With PBEsol (partly with r2SCAN force constants) + T-matrix and Boltzmann transport, we obtain for I(Ge) in Ge (germanium) (+1 charge state, 1 × 10²⁰ defects per cm³, excluding phonon scattering by free carriers) (remark: the same calculation in r2SCAN missed its lab check on dopants that give free carriers; rough, as its electronic state depends on the k-points; the host's gap nearly or wholly closes in this functional; the force constants are rough) a mean phonon-defect scattering rate from the force-constant change alone (0.5 THz) of 0.29 ns⁻¹, a mean phonon-defect scattering rate from the force-constant change alone (1 THz) of 7.1 ns⁻¹, a mean phonon-defect scattering rate from the force-constant change alone (1.5 THz) of 130 ns⁻¹, a mean phonon-defect scattering rate from the force-constant change alone (2 THz) of 110 ns⁻¹, a mean phonon-defect scattering rate from the force-constant change alone (3 THz) of 77 ns⁻¹ and a mean phonon-defect scattering rate from the force-constant change alone (4 THz) of 120 ns⁻¹.

With HSE06 (partly with r2SCAN force constants) + T-matrix and Boltzmann transport, we obtain for Pt(In) in c-indium sesquioxide (In site of S6 symmetry, charge state +2, 1 unpaired electrons, carrier scattering excluded, 1×10^20 cm^-3 defects) (remark: the same calculation in r2SCAN missed its lab check on dopants that give free carriers; the defect's scattering is probably a little low; leaves out scattering by the defect's spin or reorientation) a mean phonon-defect scattering rate from the force-constant change alone (0.5 THz) of 0.025 ns⁻¹, a mean phonon-defect scattering rate from the force-constant change alone (1 THz) of 0.36 ns⁻¹, a mean phonon-defect scattering rate from the force-constant change alone (1.5 THz) of 1.8 ns⁻¹, a mean phonon-defect scattering rate from the force-constant change alone (2 THz) of 6.1 ns⁻¹, a mean phonon-defect scattering rate from the force-constant change alone (3 THz) of 37 ns⁻¹ and a mean phonon-defect scattering rate from the force-constant change alone (4 THz) of 63 ns⁻¹.